Relaxed structures from a DFT study of the aqueous cleavage of the Si-O bond of Si(C(CH3)3)(CH3)2-OSiH3 (a cluster model of a silylated oxide or low-k film) by acid hydrolysis with H3O⁺; 3 further explicit waters

They can include metastable forms and fragments. Learned potentials proposed many of the starting structures.

The reactants' complex (6 C, 27 H, 5 O and 2 Si atoms, charge +1, singlet), relaxed in B3LYP-D4 in a continuum of water:
40
pbc="F F F"
C 0.469 -2.436 0.294
C -0.157 -1.246 1.046
C -0.687 -1.721 2.414
C 0.915 -0.161 1.258
Si -1.602 -0.546 0.046
C -2.264 1.039 0.76
C -2.962 -1.798 -0.192
O -1.003 -0.15 -1.496
Si -1.148 -0.849 -2.996
O 0.933 3.348 0.447
O 3.433 2.193 0.683
O 0.507 2.031 -1.684
O 2.925 1.276 -1.871
H 1.291 -2.872 0.889
H 0.891 -2.129 -0.677
H -0.263 -3.238 0.104
H -1.157 -0.9 2.981
H -1.43 -2.528 2.31
H 0.144 -2.113 3.027
H 0.523 0.701 1.821
H 1.309 0.215 0.302
H 1.766 -0.573 1.829
H -3.113 1.405 0.159
H -1.495 1.826 0.781
H -2.619 0.881 1.791
H -2.589 -2.739 -0.625
H -3.75 -1.399 -0.852
H -3.427 -2.036 0.779
H -2.528 -0.676 -3.508
H -0.188 -0.157 -3.884
H -0.828 -2.294 -2.924
H 3.233 1.53 -0.967
H 4.21 2.753 0.844
H 0.376 3.097 1.2
H 3.482 1.493 1.355
H 0.567 2.561 -0.795
H -0.088 1.234 -1.553
H 1.469 1.673 -1.832
H 3.026 0.312 -1.919
H 1.831 2.992 0.657

The products' complex (6 C, 27 H, 5 O and 2 Si atoms, charge +1, singlet), relaxed in B3LYP-D4 in a continuum of water:
40
pbc="F F F"
C 1.617 -2.648 1.539
C 0.63 -1.474 1.696
C 1.367 -0.257 2.286
C -0.515 -1.886 2.644
Si -0.07 -1.038 -0.006
C -1.163 -2.38 -0.691
C 1.226 -0.514 -1.23
O 0.173 2.845 0.061
Si 1.571 3.332 0.807
O -2.318 1.274 -1.935
O -1.657 -0.218 -3.926
O -1.031 0.374 0.178
O -1.201 3.542 -2.153
H 2.469 -2.384 0.891
H 1.131 -3.541 1.113
H 2.027 -2.933 2.525
H 0.686 0.595 2.445
H 2.191 0.081 1.637
H 1.804 -0.516 3.267
H -1.044 -2.783 2.284
H -1.259 -1.081 2.768
H -0.112 -2.117 3.646
H -1.545 -2.094 -1.685
H -2.024 -2.574 -0.032
H -0.599 -3.32 -0.801
H 1.887 0.263 -0.816
H 1.849 -1.375 -1.521
H 0.752 -0.115 -2.141
H 2.718 2.48 0.409
H 1.431 3.294 2.283
H 1.794 4.724 0.355
H -1.862 0.907 -1.111
H -1.796 4.289 -1.985
H -2.05 0.678 -2.724
H -1.975 -1.127 -3.793
H -0.69 -0.3 -3.98
H -1.651 0.382 0.926
H -0.201 1.939 0.192
H -0.642 3.453 -1.339
H -1.917 2.221 -2.084

The products' complex (6 C, 27 H, 5 O and 2 Si atoms, charge +1, singlet), relaxed in B3LYP-D4 in a continuum of water:
40
pbc="F F F"
C -1.823 -1.739 -1.912
C -1.237 -1.008 -0.685
C -1.929 -1.518 0.594
C -1.471 0.509 -0.827
Si 0.614 -1.369 -0.615
C 1.499 -0.927 -2.186
C 1.015 -3.064 0.019
O 1.719 2.134 0.002
Si 2.521 2.839 -1.273
O 0.739 -0.267 2.988
O 1.321 -0.3 0.568
O -0.085 3.413 1.393
O -1.364 1.453 2.876
H -2.916 -1.584 -1.955
H -1.397 -1.362 -2.856
H -1.646 -2.826 -1.869
H -1.5 -1.067 1.503
H -3.003 -1.262 0.57
H -1.851 -2.613 0.693
H -2.55 0.714 -0.937
H -0.962 0.925 -1.711
H -1.116 1.06 0.057
H 1.212 0.073 -2.547
H 2.59 -0.95 -2.038
H 1.246 -1.654 -2.974
H 0.532 -3.83 -0.61
H 0.656 -3.197 1.051
H 2.102 -3.239 0.002
H 1.604 3.049 -2.421
H 3.598 1.9 -1.653
H 3.087 4.144 -0.855
H -0.062 0.316 3.039
H 1.07 -0.338 1.597
H 0.457 -1.135 3.32
H 1.507 0.683 0.319
H 1.014 2.651 0.511
H -0.744 3.846 0.829
H -0.591 2.749 1.918
H -2.083 1.042 2.369
H -1.773 1.749 3.705
